DFT results

Crystal	System	Method	Remark	Result
amorphous Si3N4, surface groups: 4.3 NH2/nm² + 4.3 NH/nm²	reaction [C6H4N3]* + Mo(CO)6 → [C6H4N3]Mo(CO)5* + CO at a full inhibitor layer of benzotriazole (bound by benzotriazole + NH2* → C6H4N3* + NH3; 3.4 per nm²), cell footprint 1.16 nm², gas pressure set to 10 Pa	transition-state theory on HSE06-D3(BJ)//r2SCAN+rVV10	not checked against measurements; its edge-sharing tetrahedra may be unusually reactive; one patch of a glass that a learned potential made; other bonds change too; the slab has a lower form; with estimated vibrations	activation energy for reaction out of the adsorbed state from the Arrhenius equation at 250 °C 1.79 eV; log10 of the first-order rate constant for reaction of the adsorbed species, in s⁻¹, at 250 °C -5.0; log10 of the reverse rate constant in s⁻¹ at 250 °C 7.2; log10 of the reaction probability at 250 °C -15.8
amorphous SiO2 with 4.1 OH per nm²	reaction O-H* + Mo(cht)(CO)3 → O-Mo(CO)3(cht·H)* (Mo(cht)(CO)3 = tricarbonyl(cycloheptatriene)molybdenum), 1.45 nm² cell, gas at 10 Pa	transition-state theory on optB88-vdW//r2SCAN+rVV10	r2SCAN+rVV10 missed its lab check on sticking probabilities; a lower path may exist; one patch of a glass that a learned potential made; the slab has a lower form	activation energy for reaction out of the adsorbed state from the Arrhenius equation at 250 °C 1.01 eV; log10 of the first-order rate constant for reaction of the adsorbed species, in s⁻¹, at 250 °C 4.1; log10 of the reverse rate constant in s⁻¹ at 250 °C 3.7; log10 of the forward turnover frequency in s⁻¹ at 250 °C, neglecting the reverse reaction 1.3